| Formula | Symmetry | System | Method | Remark | Result |
|---|---|---|---|---|---|
| CaMg4Sc | P-6m2, hexagonal | - | DFT (PBEsol) | doubtful | N(E) within ~0.4 eV of E_F 0.936 states/eV per atom |
| TiWCN | P3m1, trigonal | -3% uniaxial strain along [0001] | HSE06 hybrid DFT | - | magnetization M 0.25 μB per atom |
| TlGaSeTe | P-6m2, hexagonal | - | PBE+D3(BJ) | without LO-TO splitting | maximum zone-center phonon frequency (no LO-TO splitting) 273 cm-1 |
| MnFe3Ni3Co | Pmm2 | at 6 GPa | r2SCAN meta-GGA | - | volume 11.2 A^3/atom |
| cubic perovskite YAlO3 | Pm-3m, cubic | at 5 GPa | WC | - | theoretical lowest direct bandgap 3.424 eV |
| CaFe9Si2 | I41/amd | - | DFT (PBE) | - | maximum spin magnetic moment on a single atom 2.290 Bohr magnetons |
| Li2MgSn | P63/mmc | - | DFT (PBEsol) | without LO-TO splitting | maximum zone-center phonon frequency (no LO-TO splitting) 368 cm-1 |
| AgBiPCl | Pmn21 | +1.5% uniaxial strain along [100] | PBE+D3(BJ) | - | E_strain 0.897 meV/atom; stress along the uniaxial loading direction (positive for tension) 0.825 GPa |
| SrCaTi2O6 | P4/mmm, tetragonal | at 8 GPa | r2SCAN meta-GGA | - | volume 11.2 A^3/atom |
| Bi2Al2As3I3 | - | isolated sheet, on the lattice of Bi2Al2As3Br3 | rVV10 | doubtful | EA 4.15 eV |
| BaCu2PCl | I4mm, tetragonal | - | DFT (PBE) | - | calculated density 4.434 g/cm^3; ⟨d_NN⟩ 2.634 angstrom; cell length a 4.120 angstrom; cell length c 14.60 angstrom; average distance from the Cl site to its 9 nearest neighbors 3.457 angstrom |
| CdSnP2 | R3m, rhombohedral | +0.75% uniaxial strain along [0001] | DFT (PBE) | - | N(E) within ~0.2 eV of E_F 0.153 states/eV per atom; ⟨v_F⟩ 3.204 10⁵ m/s; E_strain 0.393 meV/atom; stress along the uniaxial loading direction (positive for tension) 0.590 GPa |
| Sc3C2Cl | P-3m1, trigonal | - | DFT (PBE) | - | effective mass of electrons 0.33 mₑ |
| BaSrHfTiO6 | P4_2/mmc, tetragonal | - | SevenNet-l3i5 (machine-learned potential) | - | formation energy per atom -3.23 eV atom⁻¹ |
| WCu | P4/mmm, tetragonal | -2% biaxial strain in the (001) plane | DFT (PBE) | - | volume 13.8 A^3/atom |
| double perovskite Ba2CdWO6 | Fm-3m, cubic | - | HSE06 hybrid DFT | - | theoretical energy band gap 4.51 eV |
| Sr4ScNbO8 | C2/m, monoclinic | - | DFT (PBE) | - | volume 15.0 A^3/atom |
| Al3N2As | P3m1, trigonal | - | DFT (PBEsol) | - | bulk modulus B 124 GPa |
| GeSb2Se2Te2 | Imm2, orthorhombic | - | PET-OMAD-S (machine-learned potential) | without LO-TO splitting | maximum zone-center phonon frequency (no LO-TO splitting) 193 cm-1 |
| KAlSnO4 | P31c, trigonal | - | rSCAN | doubtful | directionally averaged hole effective mass (harmonic mean) 2.872 mₑ |
| YSc4AlN6 | Cm, monoclinic | - | PET-OMat-S (machine-learned potential) | without LO-TO splitting | maximum zone-center phonon frequency (no LO-TO splitting) 626 cm-1 |
| La5YO9 | R3 | - | LAK | - | theoretical lowest direct bandgap 4.520 eV |
| CaGd2Cu13Tl2 | R-3m, rhombohedral | - | PBE+U | - | formation energy per atom -0.12 eV atom⁻¹ |
| Pb2SeSO6 | Pm, monoclinic | - | r2SCAN+rVV10 | - | theoretical lowest direct bandgap 3.443 eV |